DFT results

formula	symmetry	case	theory	remark	result	lab value
wurtzite ZnS	P63mc	(10-10) surface, 13.1 Å film	DFT-PBEsol	-	ionization potential 5.97 eV	ZnS (phase not stated): ionisation energy 7.5 eV
SnGeSb4Te4Se4	-	freestanding sheet	DFT-r2SCAN	-	ionization potential 4.94 eV	-
MgAgAs-type LuNiSb	-	Lu-site Sc, 1 in every 8 substituted	DFT-PBEsol	-	lattice constant a 6.166 Å; mean distance from the doped site to its 4 nearest neighbours 2.630 Å; change in volume per atom -0.812 %	-
TiVO4	Cmmm	(010) surface, 13.0 Å film	vdW-DF	-	work function 5.47 eV	-
LaFeSi	P4/nmm	(100) slab, 16.2 Å thick film	DFT-PBE	doubtful: it includes the strain energy of another functional's geometry	surface energy 1.48 J/m2	-
SnPtSe4	P2/m	sheet, 2 layers	DFT-PBEsol	-	electron affinity 4.72 eV	-
fluorite-type nickel disilicide	-	-	DFT-PBE	-	density of states within about 0.2 eV of the Fermi level 0.304 states/eV per atom; mean Fermi velocity 6.913 10⁵ m/s	-
CoNiSi4	P4/mmm	Co-site Fe, 1 in every 4 substituted	PET-OMat-S (machine-learned potential)	-	substitution energy 0.36 eV	-
NiAs-type vanadium phosphide	P6_3/mmc	-	PET-OMat-S (machine-learned potential)	-	formation energy -0.84 eV/atom	formation enthalpy -255.2 kJ/mol (298 K)
KLaTi2O6	P4/mmm	K-site Ba, 1 in every 4 substituted	DFT-PBEsol	doubtful: it includes the strain energy of another functional's geometry	substitution energy -2.00 eV	-
ZrGeO4 (zirconium germanate)	Cmmm	-	DFT-PBEsol	-	lattice constant a 6.538 Å; lattice constant b 6.677 Å; lattice constant c 3.057 Å; density 5.670 g/cm³; mean distance to the nearest neighbour 1.942 Å; mean distance from Zr to its 6 nearest neighbours 2.076 Å	-
InAlNSb	R3m	neutral N vacancy, 28-atom supercell, elemental reference states	DFT-PBE	-	formation energy 0.00 eV	-
TiWSi4	F222	(110) slab, 4.1 Å thick film	rev-vdW-DF2	doubtful: it includes the strain energy of another functional's geometry	surface energy 2.18 J/m2	-
Ti3SnSi4S16	I-4m2	-	DFT (LDA)	-	hole mass (harmonic mean over directions) 0.996 m_e	-
Al2BN3	Cmc2_1	(100) slab, 4.5 Å thick film	DFT-PBE	-	mean distance to the nearest neighbour 1.690 Å; distance between the film's outermost nuclei 2.701 Å; shortest distance between two atoms 1.605 Å	-
YAlO3 (yttrium orthoaluminate)	R-3c	Al-site Cd, 25% Cd-doped	mBJ	-	net spin moment of the cell 1 μB; largest spin moment on one atom 0.162 μB	-